Calculated properties

compound; system; theory; remark; result
amorphous Si3N4 with 4.3 NH2 and 4.3 NH per nm²; "Mo(CO)6 adsorbed on a full inhibitor layer of trichloro(propyl)silane (bound by Si(nPr)Cl3 + H* → SiC3H7Cl2* + HCl; 2.6 per nm²), 1.16 nm² cell"; transition-state theory on optB88-vdW//r2SCAN+rVV10; "not checked against measurements; one patch of a glass that a learned potential made; the slab has a lower form; with estimated vibrations"; "Arrhenius parameter Ea of molecular desorption at 250 °C 0.70 eV; log10[k_des,mol (s⁻¹)] at 150 °C 8.1; log10[k_des,mol (s⁻¹)] at 250 °C 9.7; log10[k_des,mol (s⁻¹)] at 350 °C 10.8"
a-SiO₂ with a surface OH coverage of 4.1 per nm²; "tetrakis(dimethylamido)hafnium adsorbed on a full inhibitor layer of HCOOH (bound by HCOOH + OH* → CHO2* + H2O; 4.1 per nm²), less one molecule per cell,, supercell area of 1.45 nm²"; transition-state theory on optB88-vdW//r2SCAN+rVV10; "not checked against measurements; one patch of a glass that a learned potential made; the slab has a lower form; with estimated vibrations"; "Arrhenius parameter Ea of molecular desorption at 250 °C 1.11 eV; log10[k_des,mol (s⁻¹)] at 150 °C 9.0; log10[k_des,mol (s⁻¹)] at 250 °C 11.6"